Simulation summary

Formula  Symmetry  System  Method  Remark  Result
VNbC  P3m1, trigonal  neutral C vacancy (next to 6 V), 36-atom cell  hybrid DFT (HSE06)  -  electronic density of states near the Fermi level (within about 0.4 eV) 0.443 states/eV per atom
Hf3Zr2MnGaSb2  Amm2  -  hybrid DFT (HSE06)  -  electronic density of states near the Fermi level (within about 0.4 eV) 0.375 states/eV per atom; spin polarization P close to the Fermi level -5.75 %; largest single-site spin moment (m_max) 4.471 μB
ScRu2RhGa4  R-3m  Si substituting for Ga (next to 6 Ga, 3 Rh, 4 Ru and 1 Sc), 1 in 16  hybrid DFT (HSE06)  -  electronic density of states near the Fermi level (within about 0.4 eV) 0.237 states/eV per atom
Ga2RuLa4  P1, triclinic  neutral Ru-on-La antisite defect (site 4 of 8), 28-atom cell  optB88-vdW  doubtful: a reported test of magnetic order or of stability may not show what is said of it  electronic density of states near the Fermi level (within about 0.4 eV) 0.855 states/eV per atom
AlWTaTi  F-43m, cubic  -  DFT (r2SCAN)  -  electronic density of states near the Fermi level (within about 0.4 eV) 0.546 states/eV per atom
ordered ScSe0.5S0.5  P63/mmc, hexagonal  Cl substituting for Se, 1 in 8  DFT (r2SCAN)  -  electronic density of states near the Fermi level (within about 0.4 eV) 0.423 states/eV per atom
AlAg2Pd3  C2/m, monoclinic  Cd substituting for Al, 1 in 6  DFT (r2SCAN)  -  electronic density of states near the Fermi level (within about 0.4 eV) 0.247 states/eV per atom
Cu3AsSe4  I-42m, tetragonal  -  DFT (PBEsol)  -  electronic density of states near the Fermi level (within about 0.4 eV) 0.400 states/eV per atom
Mn5BGe3  P63/mcm, hexagonal  neutral H in an interstitial position, 36-atom cell  DFT (r2SCAN)  -  electronic density of states near the Fermi level (within about 0.4 eV) 0.364 states/eV per atom; spin polarization P close to the Fermi level -19.85 %; total spin moment per cell 52.28 μB; largest single-site spin moment (m_max) 2.908 μB
Heusler AlCu2Ti  -  -  DFT (LDA)  -  electronic density of states near the Fermi level (within about 0.4 eV) 0.435 states/eV per atom
Mn2CrSi  P4/mmm, tetragonal  neutral Cr-on-Mn antisite defect, 32-atom cell  DFT (PBEsol)  -  electronic density of states near the Fermi level (within about 0.4 eV) 0.788 states/eV per atom
Y4SiGeS2  I-4m2  Bi substituting for Ge, 1 in 4  DFT (r2SCAN)  -  electronic density of states near the Fermi level (within about 0.4 eV) 0.158 states/eV per atom
Ru6YP4  P-6m2, hexagonal  -  HSE12s  -  electronic density of states near the Fermi level (within about 0.4 eV) 0.315 states/eV per atom
ordered Ge1.5Si2.5C3  Cm, monoclinic  neutral Si vacancy (site 4 of 5), 42-atom cell  DFT (PBEsol)  -  electronic density of states near the Fermi level (within about 0.4 eV) 0.096 states/eV per atom
CrTi8WC10  C2/m, monoclinic  neutral Ti vacancy (site 2 of 4), 40-atom cell  optB88-vdW  -  electronic density of states near the Fermi level (within about 0.4 eV) 0.343 states/eV per atom; spin polarization P close to the Fermi level 10.26 %; total spin moment per cell 2.881 μB; largest single-site spin moment (m_max) 1.604 μB
Cu2YSb2S2O4  I4/mmm, tetragonal  Br substituting for S, 1 in 8  r²SCAN+D3(BJ)  -  electronic density of states near the Fermi level (within about 0.4 eV) 0.236 states/eV per atom
Sc2Pd2Pb  P4/mbm  In substituting for Pb, 1 in 6  DFT (r2SCAN)  -  electronic density of states near the Fermi level (within about 0.4 eV) 0.527 states/eV per atom
Rh2LaB2N  I4/mmm, tetragonal  Cl substituting for N, 1 in 5  hybrid DFT (HSE06)  -  electronic density of states near the Fermi level (within about 0.4 eV) 0.175 states/eV per atom
Sn4Cu2Ni  R-3m, rhombohedral  -  DFT (r2SCAN)  -  electronic density of states near the Fermi level (within about 0.4 eV) 0.383 states/eV per atom
MoW4Nb  C2/m, monoclinic  -  r²SCAN+D3(BJ)-ATM  -  electronic density of states near the Fermi level (within about 0.4 eV) 0.417 states/eV per atom
AlIrV6  Pm-3, cubic  -  rSCAN  -  electronic density of states near the Fermi level (within about 0.4 eV) 0.893 states/eV per atom
ordered In0.75Ga0.25Sb  C2, monoclinic  neutral Sb vacancy (site 2 of 2), 24-atom cell  vdW-DF-C09  -  electronic density of states near the Fermi level (within about 0.4 eV) 0.428 states/eV per atom
W3TaS2Se6  P3m1, trigonal  Bi substituting for S (site 2 of 2), 1 in 6  DFT (LDA)  -  electronic density of states near the Fermi level (within about 0.4 eV) 0.330 states/eV per atom
Al3Rh2Hf3  P-62m, hexagonal  neutral H in an interstitial position, 24-atom cell  r²SCAN+D3(BJ)+SOC  -  electronic density of states near the Fermi level (within about 0.4 eV) 0.402 states/eV per atom
Bi4RuMn  P2/m, monoclinic  -  v2-sregTM  -  electronic density of states near the Fermi level (within about 0.4 eV) 0.607 states/eV per atom; spin polarization P close to the Fermi level -10.17 %; largest single-site spin moment (m_max) 3.552 μB
YHf2Zr3N6  P-1  neutral N interstitial, 36-atom cell  DFT (r2SCAN)  -  electronic density of states near the Fermi level (within about 0.4 eV) 0.254 states/eV per atom
Ir2LaGe2  P4/nmm, tetragonal  -  DFT (PBEsol)  -  electronic density of states near the Fermi level (within about 0.4 eV) 0.540 states/eV per atom
InRh2V2  I4/mmm, tetragonal  -  HISS  doubtful: the average over energy may be far from the value at the Fermi level itself, and can even change the other way  electronic density of states near the Fermi level (within about 0.4 eV) 0.430 states/eV per atom
In3AuRh2Y3  P31m, trigonal  neutral Rh vacancy, 27-atom cell  SCAN+rVV10  -  electronic density of states near the Fermi level (within about 0.4 eV) 0.614 states/eV per atom
Zn2RhY3  P4/mmm, tetragonal  -  TPSS  -  electronic density of states near the Fermi level (within about 0.4 eV) 0.725 states/eV per atom
Ge5Si2C  Cmm2, orthorhombic  -  DFT (LDA)  doubtful  electronic density of states near the Fermi level (within about 0.4 eV) 0.079 states/eV per atom
Al2ScSi  I-4m2, tetragonal  neutral Al vacancy (site 2 of 2), 36-atom cell  DFT (PBEsol)  -  electronic density of states near the Fermi level (within about 0.4 eV) 0.430 states/eV per atom